formula; space group; system; functional; remark; result
Nb2Rh9Zn; P4/mmm; neutral Zn-on-Nb antisite, 48-atom cell, from the pure elements; PET-OMat-S (machine-learned potential); -; formation energy 1.7 eV
La2Ni2Zn; Immm; -; PBEsol; -; density of states within about 0.2 eV of the Fermi level 0.827 states/eV per atom
TiTaNbIr; F-43m; neutral Ta vacancy, 32-atom cell; r2SCAN+SOC; -; density of states within about 0.4 eV of the Fermi level 0.797 states/eV per atom
SrMnBi2; C2; neutral Mn vacancy (site 1 of 2), 32-atom cell; PBEsol+DMFT; -; "largest lasting moment of a d shell in the paramagnet 4.648 μB; largest instantaneous moment of a d shell 4.690 μB"
NbMo2Pt; Ama2; (110) slab, 4.1 Å thick; r2SCAN; doubtful; density of states within about 0.2 eV of the Fermi level 1.046 states/eV per atom
FrICl2; R-3m; -; rVV10; -; mean electron effective mass 0.68 electron masses
WSe3O12; R-3; -; r2SCAN; -; formation energy -0.8 eV per atom
VPd2; Immm; (100) surface, 6.7 Å film; r2SCAN; doubtful; computed band gap 0.0 eV
MgPbS2; C2/m; -; PET-OMat-S (machine-learned potential); without LO-TO splitting; highest zone-center phonon frequency 265 cm⁻¹
Pd2Ag7; P-62m; substitutional In on the Ag site (13-fold site), sublattice concentration 1/21; SOGGA; -; density of states within about 0.4 eV of the Fermi level 0.337 states/eV per atom
TiAl3-type Pd3In; I4/mmm; Sn substituting for Pd (site 2 of 2), 1 in 24; PBEsol; doubtful; substitution energy 0.1 eV
LaHfNbN3; P21/m; (100) slab, 5.6 Å thick; vdW-DF-C09; -; density of states within about 0.2 eV of the Fermi level 0.438 states/eV per atom
LaAuSb; P63/mmc; substitutional As on the Sb site, sublattice concentration 1/12; HSE06; -; substitution energy 0.0 eV
GaAl5Sb6; R3; neutral Ga antisite on the Al site (site 2 of 3), 48-atom supercell, referenced to the pure elements; optB86b-vdW; doubtful: it includes the strain energy of another functional's geometry; formation energy 0.1 eV
Nb2Mo3; P4/mmm; neutral interstitial H, calculated in a cell of 40 atoms; BEEF-vdW; -; density of states within about 0.4 eV of the Fermi level 0.598 states/eV per atom
Zr2PdSb3; P-4m2; -; r2SCAN; -; density of states within about 0.4 eV of the Fermi level 0.480 states/eV per atom
TiPtGe2; Pmc21; (010) slab, 6.4 Å thick; r2SCAN; -; surface energy 1.4 J/m²
BaWO4; C2/c; substitutional Zn on the W site, sublattice concentration 1/4; r2SCAN; -; "net spin moment of the cell 4 μB; largest spin moment on one atom 0.827 μB"
In2Ga2STe3; R3m; (11-20) slab, 10.4 Å thick; HSE06; -; work function 4.4 eV
Mo3Ir; Pm-3n; Pb substituting for Ir, 25% Pb; OFR2; -; density of states within about 0.4 eV of the Fermi level 0.911 states/eV per atom
MgYNiCu; F-43m; (110) slab, 11.4 Å thick; HISS+SOC; doubtful: it includes the strain energy of another functional's geometry; surface energy 1.1 J/m²
Y5C; R-3m; substitutional N on the C site, sublattice concentration 1/4; r2SCAN; -; "lattice constant a 3.582 Å; lattice constant c 45.30 Å; mean distance from the doped site to its 6 nearest neighbours 2.458 Å; change in volume per atom -1.457 %"
LiSrBi; Pnma; neutral vacant Bi site, 24-atom supercell, referenced to the pure elements; MACE-MPA-0+D3(BJ) (machine-learned potential); -; formation energy 3.5 eV
La6RhCo2; P-31m; (11-20) slab, 10.4 Å thick; PBEsol; -; surface energy 0.9 J/m²